First-principles data

## Cu with native oxide, represented by Cu<sub>2</sub>O(100) bearing 5.6 bridging OH/nm², compared to a-SiO<sub>2</sub> bearing 4.1 OH/nm², initial uptake of methoxo(methyl)bis(methylcyclopentadienyl)hafnium with no inhibitor, precursor partial pressure 10 Pa
transition-state theory on r2SCAN+rVV10 (no better than guessing on published processes) results
remark: this method missed its lab check on sticking probabilities; first steps on ideal surfaces, not a film's selectivity; one patch of a glass that a learned potential made; the reference surface relaxed to a lower form; the slab has a lower form; this approach missed its lab check on selectivity
log10 of the uptake rate ratio, surface-oxidized Cu versus SiO<sub>2</sub>, 150 °C: -0.7
log10 of the uptake rate ratio, surface-oxidized Cu versus SiO<sub>2</sub>, 250 °C: -1.4
log10 of the uptake rate ratio, surface-oxidized Cu versus SiO<sub>2</sub>, 350 °C: -1.3

## GdScO<sub>3</sub> perovskite, Pnma, stress-free, axes a<sub>pc</sub> ≤ b<sub>pc</sub> ≤ c<sub>pc</sub>
PBEsol results
remark: not checked against measurements
average bond angle at anions shared by neighboring octahedra: 141.0 deg
max(abs(α − 90°), abs(β − 90°), abs(γ − 90°)): 2.9 deg

## aluminum (Al) (Fm-3m, no. 225), defect pair of interstitial nitrogen and off-center fluorine substituting for aluminum, 108-site supercell, F–N distance 2.46 Å, 2 shared host neighbors, F coordinated by 3 Al and N by 4 Al
RPBE on rescaled r2SCAN geometries results
remark: not checked against measurements; takes r2SCAN's k-mesh correction, which is too large for this functional; may include binding to the vacancy beside F; the interaction reaches far, so further shells and periodic images may matter
binding energy of the complex (positive if association is favoured): 0.253 eV

## Si vacancy near the interface of SiO2 on 4H-SiC(11-20), at a depth of 2.2 Å in the 4H-SiC from interface 2, site bound to 4 C
TASK results
remark: one site in one model; shallow levels aren't counted; the defect moves or rebonds away from this site; includes a wider rearrangement of the stack
stable charge state q at E<sub>F</sub> = E<sub>V</sub> (4H-SiC): 2 e
stable charge state for E<sub>F</sub> at the 4H-SiC conduction band minimum: -2 e

## a regular Al-O bond near the interface of Al2O3 on Ga-terminated GaAs(001), 1.2 Å into the amorphous Al2O3 from interface 1, the upper cation-terminated (001) face of GaAs against Al2O3, total charge 0, reaction: Al-O + HF → Al-F + H-O
RPBE results
remark: one path at one site in one model; the bonds that change differ from those named; may include a change elsewhere in the stack; the start is hardly a minimum; not checked against measurements
E<sub>IS</sub> − E(site⁰) − E(HF, gas): 1.35 eV

## a free-standing (111) film of 8 cation layers cut from monoclinic (P21/c) HfO2, with 4 H2O taken up on each face per 49 Å² cell
r2SCAN+rVV10 results
remark: the same calculation in HSE06 missed its lab check; sensitive to the arrangement of H; the k-mesh can miss a band edge
average bulk-referenced IP of the two surfaces: 6.32 eV

## bromellite (beryllium oxide), boron on the oxygen site
r2SCAN with HSE06 band edges results
remark: an unsure finite-size correction; may be too deep; the host's gap may be too narrow
E(5+/3+) - E<sub>VBM</sub>: 1.96 eV
E<sub>CBM</sub> - E(5+/3+): 7.60 eV
E(3+/2+) - E<sub>VBM</sub>: 3.79 eV
E<sub>CBM</sub> - E(3+/2+): 5.78 eV

## indium arsenide (InAs) (F-43m, no. 216), (111) coherent twin boundary, rotational twin, in-plane biaxial tension, ε = +2%
LDA on r2SCAN geometries results
fault-induced potential step ΔV (electron potential energy), crossing towards the cation face: 0.017 eV